HSE06 gives W on Al's site in wurtzite AlN in P63mc (with the pure elements as reservoirs) (remark: a hybrid suits this metal reservoir poorly; not checked against measurements) a formation energy with Fermi level at valence band top (charge -1) of 11.23 eV and a formation energy with Fermi level at valence band top (charge -2) of 16.34 eV.